When YbAs (Fm-3m) is measured, the formation enthalpy is -61.8 kcal/mol (NaCl structure). With PBE, we obtain for ytterbium arsenide [Fm-3m] a formation energy from the elements of -1.13 eV atom⁻¹.